Computed values

EAM (force field) run on tetragonal Fe₂CoAu (#123), -1.5% (110) biaxial strain finished: E(ε) − E(0) = 5.906 meV/atom, mean in-plane stress (negative in compression) = -5.277 GPa
DFT (LDA) run on A7 antimony, (0001) plane strained biaxially by +2.4%, remaining dimensions unchanged finished: E(ε) − E(0) = 13.08 meV/atom, mean in-plane stress (negative in compression) = 2.949 GPa
DFT-PBEsol run on costibite (cobalt antimony sulfide), (100) plane strained biaxially by -3%, remaining dimensions unchanged finished: E(ε) − E(0) = 33.32 meV/atom, mean in-plane stress (negative in compression) = -11.45 GPa
non-SCC DFTB (tight binding) run on orthorhombic SiO₂ (silicon dioxide) (#33), sheared by +1.5% between the [100] and [010] axes finished: E(ε) − E(0) = 0.255 meV/atom, shear component of the stress tensor = 0.398 GPa
PET-OMat-S (machine-learned potential) run on monoclinic Ti₂N₂O (#9), -2.4% (001) biaxial strain finished: E(ε) − E(0) = 17.80 meV/atom, mean in-plane stress (negative in compression) = -11.53 GPa
revPBE+D3 run on trigonal CdZnO₂ (#156), +1.5% (10-10) biaxial strain finished: E(ε) − E(0) = 2.663 meV/atom, mean in-plane stress (negative in compression) = 2.020 GPa
PET-MAD-S 1.6 (machine-learned potential) run on tetragonal BaSrHfSnO₆ (#131), -4.5% (001) biaxial strain finished: E(ε) − E(0) = 76.52 meV/atom, mean in-plane stress (negative in compression) = -21.39 GPa
DFT-r2SCAN run on CdBr₂ (cadmium(II) bromide), 2D sheet, under an in-plane biaxial strain of +0.75% finished: E(ε) − E(0) = 0.627 meV/atom, mean in-plane 2D stress (positive = tensile) = 0.289 N/m
PET-OMat-S (machine-learned potential) run on hexagonal TiZrN₂ (#187), (10-10) plane strained biaxially by +3%, remaining dimensions unchanged finished: E(ε) − E(0) = 33.87 meV/atom, mean in-plane stress (negative in compression) = 14.65 GPa
MACE-MPA-0+D3(BJ) (machine-learned potential) run on Mo2Se3Te (P3m1), -0.75% biaxial strain in the (0001) plane finished: E(ε) − E(0) = 1.211 meV/atom, mean in-plane stress (negative in compression) = -1.232 GPa
TPSS run on B20 iron monosilicide, +1% (111) biaxial strain finished: E(ε) − E(0) = 3.423 meV/atom, mean in-plane stress (negative in compression) = 5.120 GPa
DFT-r2SCAN run on trigonal SiC₂ (silicon dicarbide) (#164), (0001) plane strained biaxially by +1%, remaining dimensions unchanged finished: E(ε) − E(0) = 3.124 meV/atom, mean in-plane stress (negative in compression) = 5.837 GPa
PET-OMat-S (machine-learned potential) run on BaYMn2O5 (P4/mmm), +2.4% uniaxial strain along [001], other dimensions held (remark: not the ground state) finished: E(ε) − E(0) = 3.716 meV/atom, tension-positive uniaxial stress = 3.473 GPa
RPBE run on zinc-blende gallium(III) arsenide (#216), +1.5% (001) biaxial strain finished: E(ε) − E(0) = 3.231 meV/atom, mean in-plane stress (negative in compression) = 1.394 GPa
SCAN run on alpha-iron, uniaxially strained by +1.5% along [110] (remark: doubtful: it includes the strain energy of another functional's geometry) finished: E(ε) − E(0) = -2.323 meV/atom
DFT-PBEsol run on cubic In₃GaP₄ (#215), uniaxially strained by -2% along [111] finished: E(ε) − E(0) = 3.572 meV/atom, tension-positive uniaxial stress = -2.340 GPa
PET-OMat-S (machine-learned potential) run on orthorhombic Fe₇Co₅Ni₂ (#65), sheared by +4.5% between the [100] and [001] axes finished: E(ε) − E(0) = 8.165 meV/atom, shear component of the stress tensor = 5.088 GPa
PET-OMat-S (machine-learned potential) run on NaSb (P21/c), +3% uniaxial strain along [100], other dimensions held finished: E(ε) − E(0) = 2.215 meV/atom, tension-positive uniaxial stress = 0.724 GPa
CHGNet 0.3.0 (machine-learned potential) run on rhombohedral MnTi₂SnO₆ (#146), (0001) plane strained biaxially by +2%, remaining dimensions unchanged finished: E(ε) − E(0) = 7.695 meV/atom, mean in-plane stress (negative in compression) = 4.873 GPa
PET-OMat-S (machine-learned potential) run on tetragonal W₃MoO₁₂ (#107), under uniaxial strain of +2% in the [110] direction, other dimensions fixed finished: E(ε) − E(0) = 5.962 meV/atom, tension-positive uniaxial stress = 6.579 GPa
MACE-MPA-0 (machine-learned potential) run on monoclinic GeSi₂N₄ (#6), (100) plane strained biaxially by +1.5%, remaining dimensions unchanged finished: E(ε) − E(0) = 7.595 meV/atom, mean in-plane stress (negative in compression) = 6.932 GPa
rev-vdW-DF2 run on orthorhombic Sn₂WMoS₈ (#25), -4.5% (100) biaxial strain (remark: doubtful: it includes the strain energy of another functional's geometry) finished: E(ε) − E(0) = 18.80 meV/atom
DFT-PBEsol run on Hg4ZnSe5 (R3m), +1% uniaxial strain along [0001] finished: E(ε) − E(0) = 0.539 meV/atom, tension-positive uniaxial stress = 0.646 GPa
MACE-MPA-0 (machine-learned potential) run on trigonal YSc₂N₃ (#164), -3% (0001) biaxial strain finished: E(ε) − E(0) = 31.57 meV/atom, mean in-plane stress (negative in compression) = -13.90 GPa
PET-OMat-S (machine-learned potential) run on Hf2Ti2C3N (R-3m), +2% biaxial strain in the (0001) plane finished: E(ε) − E(0) = 13.90 meV/atom, mean in-plane stress (negative in compression) = 9.692 GPa
rev-vdW-DF2 run on h-boron nitride, -0.75% (0001) biaxial strain finished: E(ε) − E(0) = 3.607 meV/atom, mean in-plane stress (negative in compression) = -8.428 GPa
DFT-PBE run on tetragonal ScInN₂ (#123), uniaxially strained by +2.4% along [110] finished: E(ε) − E(0) = 4.549 meV/atom, tension-positive uniaxial stress = 4.995 GPa
PET-OMat-S (machine-learned potential) run on rhombohedral In₄Al₃P₃As₄ (#160), -1% (0001) biaxial strain finished: E(ε) − E(0) = 2.117 meV/atom, mean in-plane stress (negative in compression) = -1.346 GPa
SevenNet-0 (machine-learned potential) run on PbSnCl₄, 2D sheet, +2% uniaxial strain along the shortest lattice vector finished: E(ε) − E(0) = 0.784 meV/atom, in-plane uniaxial stress (+ tensile, − compressive) = 0.234 N/m
DFT-PBEsol run on Heusler TiFe₂Sn (#225), +0.5% (001) biaxial strain finished: E(ε) − E(0) = 0.590 meV/atom, mean in-plane stress (negative in compression) = 1.948 GPa
SevenNet-0 (machine-learned potential) run on tetragonal Sr₂TiRuO₆ (#87), uniaxially strained by +3% along [001] finished: E(ε) − E(0) = 5.676 meV/atom, tension-positive uniaxial stress = 4.795 GPa
PET-MAD-S 1.6 (machine-learned potential) run on Sn2GeSi (R3m), +1.2% uniaxial strain along [11-20] finished: E(ε) − E(0) = 0.610 meV/atom, tension-positive uniaxial stress = 0.629 GPa